{"compound": "MnCu2Ga", "space_group": "Fm-3m", "system": "(110) surface, 6.2 Å film", "method": "GGA-PBEsol", "work function Φ [eV]": 4.7}
{"compound": "BaPt(11-20) surface", "space_group": "P63/mmc", "system": "12.5 Å thick layer", "method": "GGA-PBEsol", "work function Φ [eV]": 2.6}
{"compound": "GaAlBAs3(100) surface", "space_group": "Imm2", "system": "9.4 Å thick layer", "method": "vdW-DF3-opt2", "remark": "doubtful", "work function Φ [eV]": 4.9}
{"compound": "K2N2Cl", "system": "(010) film, about 8 Å thick (on the ordered crystal's own axes), with Rb for the outermost K", "method": "GGA-PBEsol", "work function Φ [eV]": 1.5}